| compound | symmetry | functional | remark | calculated E_gap [eV] |
|---|---|---|---|---|
| weberite-type TaHo₃O₇ | - | HSE | 4f levels left out | 5.11 |
| cubic CrCu₆O₈ | Pm3̄, no. 200 | r2SCAN+U | - | 0.28 |
| monoclinic Tl₄AsI₇ | C2/m, no. 12 | r2SCAN+rVV10 | - | 0.31 |
| Rb2Tl2SnCl6 | C2/m | HSE | - | 3.56 |
| rhombohedral ordered Na₀.₅Li₀.₅HgF₃ | R3̄, no. 148 | HSE | - | 3.96 |
| tetragonal Lu₂Ba₃O₆ | I4/mmm, no. 139 | GW (G0W0 from r2SCAN) | - | 4.11 |
| tetragonal HfRb₂I₅Br | I4mm, no. 107 | r2SCAN+rVV10 | - | 2.31 |
| cubic ZnCo₄Y | F4̄3m, no. 216 | r²SCAN | - | 0.00 |
| orthorhombic Hf₂KN₃ | Cmcm, no. 63 | r²SCAN | - | 1.15 |
| K2NiF4-type calcium orthogermanate | - | GW (G0W0 from r2SCAN) | - | 5.86 |
| monoclinic HfPuSr₂N₄ | P2/m, no. 10 | HSE | - | 0.63 |
| Pt6SnTe2 | I4mm | HSE | - | 0.00 |
| monoclinic KYbN₄H₈ | C2/c, no. 15 | HSE | - | 4.02 |
| monoclinic C₈H₁₂N₆O₇ | P2₁, no. 4 | r2SCAN+rVV10 | - | 2.26 |
| orthorhombic ThTlLiS₃ | Cmcm, no. 63 | HSE | - | 3.08 |
| orthorhombic CrPN₃ | Amm2, no. 38 | HSE | - | 0.71 |
| Na3GaCr2S6 | C2/m | HSE | - | 2.86 |
| tetragonal CdBa₂S₂F₂ | P4̄m2, no. 115 | HSE | - | 3.35 |
| orthorhombic Cu₄LaSr₂O₈ | Cmmm, no. 65 | HSE | - | 0.00 |
| orthorhombic AgGdBaS₃ | Cmcm, no. 63 | HSE | - | 2.51 |
| cubic CoNaRb₂H₆ | Fm3̄m, no. 225 | HSE | - | 3.84 |
| cubic MoCaSrRaO₆ | F4̄3m, no. 216 | HSE | - | 3.44 |
| La2Br5Cl | Pm | r2SCAN+rVV10 | - | 3.67 |
| monoclinic SbBrO₂F₆ | P2/c, no. 13 | HSE | - | 3.75 |